Computed values

According to r2SCAN and r2SCAN+rVV10, InSiTe3 in C2/m has an electronic permittivity of 10.3, an ionic permittivity of 5.74, a refractive index of 3.21, a birefringence of 0.757, a reflectance below the gap of 0.275 and an electronic polarisability of 28.6 Å³ per formula unit.

According to HSE06 + SOC, electrons in monoclinic Cd$_3$Te$_2$Se in Cc has a Seebeck coefficient at 300 K (doping 1e+18 per cm³) of -206 μV/K and a Seebeck coefficient at 300 K (doping 1e+19 per cm³) of -68 μV/K.

At the HSE06 + SOC level, electrons in rhombohedral Ca$_3$V$_2$O$_8$ in R$\bar{3}$m shows a highest power factor over relaxation time (300 K) of 15 ×10¹⁰ W/(m K² s), a highest power factor over relaxation time (600 K) of 23 ×10¹⁰ W/(m K² s) and a highest power factor over relaxation time (900 K) of 24 ×10¹⁰ W/(m K² s).

At the HSE06 + SOC level, electrons in monoclinic VSbO$_5$ in C2/c shows a Seebeck coefficient at 900 K (doping 1e+18 per cm³) of -662 μV/K, a Seebeck coefficient at 900 K (doping 1e+19 per cm³) of -464 μV/K, a Seebeck coefficient at 900 K (doping 1e+20 per cm³) of -269 μV/K and a Seebeck coefficient at 900 K (doping 1e+21 per cm³) of -100 μV/K.